Computed values

With r2SCAN+rVV10, we obtain for Cu2S2SeSnTeZn [Cm] (remark: doubtful: it includes the strain energy of another functional's geometry) an energy of mixing from Cu2ZnSnS2Se2 and Cu2ZnSnS2Te2 in the Fmm2 structure of 1.759 meV/atom.